Calculated properties

crystal, space group, case, method, remark, "activation energy for vacancy-mediated diffusion at equilibrium, referenced to the most stable site [eV]"
Ta, Im-3m, dissolved Si, optB86b-vdW on r2SCAN geometries, the same calculation in r2SCAN missed its lab check on differences between solutes, 3.53